DFT results

free film of layered hexagonal (P63/mmc) AlN, bare, from bulk and surface energies alone by PBEsol on r²SCAN+rVV10 geometries (remark: the same calculation in r2SCAN+rVV10 missed its lab check) → thickness below which it is more stable than the wurtzite (P63mc) phase (at that phase's density) 2.0 nm